DFT-PBE predicts that In5Sn in C2/m has a DOS within ~0.2 eV of EF of 0.495 states/eV per atom. DFT-PBE gives LaMoN3 in P4mm, tetragonal a DOS within ~0.2 eV of EF of 0.097 states/eV per atom. MS2 predicts that Ag in R-3m (at 4 GPa) has a DOS within ~0.2 eV of EF of 0.275 states/eV per atom and a mean Fermi velocity ⟨vF⟩ of 12.99 10⁵ m/s. DFT-PBE gives N2RuZr in P-3m1, trigonal a DOS within ~0.2 eV of EF of 0.699 states/eV per atom and a mean Fermi velocity ⟨vF⟩ of 2.199 10⁵ m/s.